Calculated properties

Task: estimate the HSE06 hybrid DFT result for Ca6SnO8 (Fm-3m).
Answer: calculated smallest direct gap 4.94 eV, ρ 3.75 g/cm^3 and ΔE vs. competing phases 3 meV per atom

Q: What does r2SCAN+U with independent particles and r2SCAN+U's gap, at long wavelengths give for Ti2O3 (Immm) (gap: own, wavelength: 380, thickness: 30)?
A: The independent-particle refractive index in the long-wavelength limit is 2.31 and the zero-frequency birefringence at the independent-particle level is 0.063.

Task: estimate the r2SCAN with the gap of G₀W₀@r2SCAN, with independent particles result for pyrite-type MgSe2 (gap: G0W0, wavelength: 193, period: 100, width: 30, height: 150).
Answer: refractive index n of the film at 193 nm 2.74 and film extinction coefficient at 193 nm 1.26

Q: What does r2SCAN+U give for HfV3O9 (Cc)?
A: The E_f is -2.69 eV atom⁻¹.